{"formula": "ZnVO₃", "sg": "No. 2", "case": "(001) slab, film 10.0 angstroms in thickness", "xc": "vdW-DF-C09", "remark": "doubtful: it includes the strain energy of another functional's geometry", "surface energy σ [J/m2]": 0.67}
{"formula": "Ca₂SnSe₄", "sg": "No. 55", "case": "(010) slab, film 5.8 angstroms in thickness", "xc": "hybrid DFT (HSE06)", "surface energy σ [J/m2]": 0.58}
{"formula": "Ir₄Co", "sg": "No. 87", "case": "(110) slab, film 12.6 angstroms in thickness", "xc": "DFT-PBEsol", "surface energy σ [J/m2]": 3.51}
{"formula": "PtBi₂Se", "sg": "No. 166", "case": "(11-20) slab, film 5.9 angstroms in thickness", "xc": "DFT (r2SCAN)", "surface energy σ [J/m2]": 0.59}
{"formula": "Ir3Pt", "sg": "R-3m", "case": "(11-20) surface, 6.8 Å film", "xc": "HSE03", "remark": "doubtful: it includes the strain energy of another functional's geometry", "surface energy σ [J/m2]": 2.82}
{"formula": "MgScGa", "sg": "P63/mmc", "case": "(10-10) surface, 4.1 Å film", "xc": "HSE12s", "remark": "doubtful: it includes the strain energy of another functional's geometry", "surface energy σ [J/m2]": 1.55}
{"formula": "Sc2S2Se", "sg": "Immm", "case": "(100) surface, 11.1 Å film", "xc": "DFT-PBEsol", "surface energy σ [J/m2]": 1.03}
{"formula": "Sr2CoReO6", "sg": "P21/c", "case": "(010) surface, 11.0 Å film", "xc": "CHGNet 0.3.0 (machine-learned potential)", "remark": "not the ground state", "surface energy σ [J/m2]": 0.69}
{"formula": "Mg₃Au₂Zn₄", "sg": "No. 12", "case": "(010) slab, film 8.5 angstroms in thickness", "xc": "PET-MAD-S 1.6 (machine-learned potential)", "surface energy σ [J/m2]": 1.06}
{"formula": "CdZrF₆", "sg": "No. 225", "case": "(001) slab, film 16.9 angstroms in thickness", "xc": "DFT (r2SCAN)", "surface energy σ [J/m2]": 0.32}
{"formula": "RhNi₂Zn₃", "sg": "No. 123", "case": "(101) slab, film 11.0 angstroms in thickness", "xc": "AM05", "remark": "doubtful: it includes the strain energy of another functional's geometry", "surface energy σ [J/m2]": 2.58}
{"formula": "FeRh₅Ga₄", "sg": "No. 123", "case": "(110) slab, film 4.2 angstroms in thickness", "xc": "r²SCAN+rVV10", "surface energy σ [J/m2]": 2.00}
{"formula": "Co₃PdNi₂", "sg": "No. 156", "case": "(11-20) slab, film 7.6 angstroms in thickness", "xc": "MACE-MPA-0 (machine-learned potential)", "surface energy σ [J/m2]": 2.13}
{"formula": "Ru2Co3Ni2", "sg": "R3m", "case": "(11-20) surface, 3.8 Å film", "xc": "DFT (r2SCAN)", "surface energy σ [J/m2]": 2.47}
{"formula": "Hf6C5O", "sg": "C2/m", "case": "(010) surface, 14.6 Å film", "xc": "DFT (r2SCAN)", "surface energy σ [J/m2]": 4.38}
{"formula": "Fe₂PdNi₆", "sg": "No. 12", "case": "(001) slab, film 7.1 angstroms in thickness", "xc": "hybrid DFT (HSE06)", "remark": "doubtful: it includes the strain energy of another functional's geometry", "surface energy σ [J/m2]": 2.24}
{"formula": "Gd₂Ge₂O₇", "sg": "No. 12", "case": "(110) slab, film 11.1 angstroms in thickness", "xc": "DFT-PBEsol", "surface energy σ [J/m2]": 0.86}
{"formula": "RuFeRhGa", "sg": "F-43m", "case": "(110) surface, 4.2 Å film", "xc": "WC", "remark": "doubtful: it includes the strain energy of another functional's geometry", "surface energy σ [J/m2]": 2.36}
{"formula": "Y4PdNi", "sg": "C2/c", "case": "(001) surface, 7.7 Å film", "xc": "PET-OMat-S (machine-learned potential)", "surface energy σ [J/m2]": 0.92}
{"formula": "Y₂Se₃", "sg": "No. 70", "case": "(001) slab, film 12.1 angstroms in thickness", "xc": "DFT-PBEsol", "surface energy σ [J/m2]": 0.52}
{"formula": "Ga3AlAs3Sb", "sg": "R3m", "case": "(11-20) surface, 4.1 Å film", "xc": "hybrid DFT (HSE06)", "surface energy σ [J/m2]": 0.49}
{"formula": "CoNiCuAl₂", "sg": "No. 156", "case": "(11-20) slab, film 5.9 angstroms in thickness", "xc": "mBEEF", "remark": "doubtful: it includes the strain energy of another functional's geometry", "surface energy σ [J/m2]": 1.75}
{"formula": "Ti₃AlO", "sg": "No. 63", "case": "(110) slab, film 5.8 angstroms in thickness", "xc": "MS-B86bl", "remark": "doubtful: it includes the strain energy of another functional's geometry", "surface energy σ [J/m2]": 2.04}
{"formula": "Y₄PdCu₂Zn", "sg": "No. 166", "case": "(11-20) slab, film 7.3 angstroms in thickness", "xc": "SevenNet-l3i5 (machine-learned potential)", "surface energy σ [J/m2]": 0.75}
{"formula": "MgSc₂Hf", "sg": "No. 166", "case": "(10-10) slab, film 3.7 angstroms in thickness", "xc": "SevenNet-0 (machine-learned potential)", "remark": "doubtful: a label or description may not fit the structure that was computed", "surface energy σ [J/m2]": 1.02}
{"formula": "Cu₃Al", "sg": "No. 194", "case": "(10-10) slab, film 8.9 angstroms in thickness", "xc": "hybrid DFT (HSE06)", "remark": "doubtful: it includes the strain energy of another functional's geometry", "surface energy σ [J/m2]": 1.35}
{"formula": "SrYAu₂Zn₂", "sg": "No. 164", "case": "(11-20) slab, film 9.1 angstroms in thickness", "xc": "r²SCAN+SOC", "surface energy σ [J/m2]": 1.08}
{"formula": "FeBi₂HfO₆", "sg": "No. 14", "case": "(010) slab, film 12.0 angstroms in thickness", "xc": "PET-OMat-S (machine-learned potential)", "surface energy σ [J/m2]": 0.71}
{"formula": "Cu₂GeSSe₂", "sg": "No. 36", "case": "(100) slab, film 17.3 angstroms in thickness", "xc": "HSEsol+SOC", "remark": "doubtful: it includes the strain energy of another functional's geometry", "surface energy σ [J/m2]": 0.20}
{"formula": "KTlI₂", "sg": "No. 166", "case": "(11-20) slab, film 7.4 angstroms in thickness", "xc": "r²SCAN+SOC", "remark": "doubtful: it includes the strain energy of another functional's geometry", "surface energy σ [J/m2]": 0.19}
{"formula": "HgCd₂", "sg": "No. 139", "case": "(001) slab, film 4.3 angstroms in thickness", "xc": "DFT (LDA)", "remark": "doubtful: it includes the strain energy of another functional's geometry", "surface energy σ [J/m2]": 0.92}
{"formula": "V₄N₃", "sg": "No. 139", "case": "(100) slab, film 4.0 angstroms in thickness", "xc": "PET-OMAD-S (machine-learned potential)", "surface energy σ [J/m2]": 1.45}